According to DFT-r2SCAN, Ni₃Rh₈ (201) in No. 12 has a vacuum work function of 4.77 eV.
According to DFT-HSE06, Ag₂BeSiSe₄ in No. 82 has a calculated lowest direct bandgap of 2.45 eV.
At the DFT-r2SCAN level, Sc₃Cu₃Sb₄ in No. 220 shows a crystal density of 6.75 g/cm^3 and an E_coh of 4.02 eV per atom.
According to DFT-r2SCAN, ordered Ta₀.₅Nb₀.₅O₂ in No. 65 has a B0 of 261 GPa.
At the DFT-r2SCAN level, V₂Be₃Zn in No. 194 shows a maximum local moment m_max of 0.65 Bohr magnetons, a magnetisation μ0M of 0.00 T, an absolute value of the spin polarization at EF of 0.00 % and a min(E_non-FM) − EFM of -8 meV per magnetic atom.
According to DD-r2SCANH with spin-orbit coupling, K3Bi2V3O12 in C2/c has a calculated VBM–CBM gap of 4.87 eV.
At the DFT-r2SCAN level, Al2SiO5 in Pnnm shows a B0 of 159 GPa. Experiment gives it a bulk modulus of 158 GPa (andalusite, single crystal, Reuss average from single-crystal constants, Brillouin scattering).
At the DFT-r2SCAN level, Sc3Hf3Os4Ir2 in P4/mmm shows a mean atomic volume of 16.8 Å³ per atom.